According to r²SCAN, amorphous InGaZnO4 containing an O_i defect (Fermi level at the conduction band minimum, against ½O2) (remark: a learned potential made the glass; not checked against measurements, and a related check on crystals missed) has a standard deviation of the formation energy over sites, charge state 0 of 0.20 eV and a standard deviation of the formation energy over sites, charge state -2 of 0.27 eV. According to HSE06, an O vacancy in amorphous In-Ga-Zn oxide (In:Ga:Zn = 2:1:1) (Fermi level at the conduction band minimum, against ½O2) (remark: a learned potential made the glass; not checked against measurements; some of its traps are shallow in r2SCAN, and may ionise in a larger cell) has a standard deviation of the formation energy over sites, charge state 0 of 0.40 eV.